Computed values

When Mg₅Sc in Cmmm, #65 is calculated with r2SCAN meta-GGA, the average volume per atom is 23 A^3/atom.

We ran r2SCAN meta-GGA on Li2CeO3 in Cmmm and found that its hole effective mass along the a axis is 0.42 m0, its effective mass of holes in the b direction is 5.5 m0 and its hole effective mass along [001] is 6.3 m0.

When CuRh₂MgB in P4/mmm, #123 is calculated with r2SCAN meta-GGA, the intensity reflection coefficient at 450 nm is 52 %, the intensity reflection coefficient at 550 nm is 49 %, the intensity reflection coefficient at 633 nm is 54 % and the intensity reflection coefficient at 650 nm is 54 %.

When NiTa₂O₆ (nickel tantalate) in P321, #150 is calculated with r2SCAN+U, the saturation magnetization is 0.079 T.

We ran r2SCAN meta-GGA on NaSrCmWO₆ in F4̄3m, #216 and found that its m_e* is 9.50 m0.

We ran r2SCAN shifted to the HSE06 gap on Dy2ReO5 in I4/m (remark: 4f levels left out) and found that its computed optical absorption onset relative to E_g is 0.09 eV, its lowest photon energy with direct absorption coefficient α_dir ≥ 10 μm⁻¹ is 3.75 eV, its direct absorption coefficient at 589 nm is 1.7 per μm and its ideal solar conversion efficiency of a 0.5 micron thick PV cell without phonon-assisted absorption is 18.4 %.

We ran r2SCAN+U on NpK₂RbBr₆ in P2₁/c, #14 and found that its energy above the ground-state hull is 31 meV per atom and its volumetric mass density is 3.77 g cm⁻³.

We ran r2SCAN+rVV10 on LaIBr₂ in Cmcm, #63 and found that its m_e* is 1.30 m0.

We ran r2SCAN meta-GGA on ZnSc₂Se in Cmcm, #63 and found that its intensity reflection coefficient at 450 nm is 30 %, its intensity reflection coefficient at 550 nm is 38 %, its intensity reflection coefficient at 633 nm is 48 % and its intensity reflection coefficient at 650 nm is 50 %.

We ran r2SCAN meta-GGA on La3Mg7Ge4 in C2/m and found that its Ge 4p electron count per atom (filled states) is 3.8 and its centre of gravity of the occupied Ge 4p states with respect to the Fermi energy is -2.59 eV.

When CrCuSr₂O₃S in P4/nmm, #129 is calculated with r2SCAN meta-GGA, the m_e* is 3.20 m0.

When ordered Ni₃Sb₀.₅As₀.₅ in P4/mmm, #123 is calculated with r2SCAN meta-GGA, the computed E_g (with SOC) is 0.00 eV.

When Ti₂SrO₅ in C2, #5 is calculated with r2SCAN meta-GGA, the m_e* is 1.10 m0.

We ran r2SCAN meta-GGA on ZnMgSeS in P3m1, #156 and found that its K/μ is 2.57, its longitudinal speed of sound is 5.01 km s⁻¹, its transverse acoustic velocity is 2.54 km s⁻¹, its Debye velocity is 2.84 km s⁻¹, its Debye temperature θ_D is 299 K and its theoretical minimum κ_L is 0.70 W m⁻¹ K⁻¹.

We ran r2SCAN meta-GGA on Zn₅Au₃ in Cmmm, #65 and found that its N(E_F) is 0.23 per eV per atom.

We ran r2SCAN meta-GGA on FrNpF6 in R-3 and found that its magnetic moment is 0.2 Bohr magnetons per atom.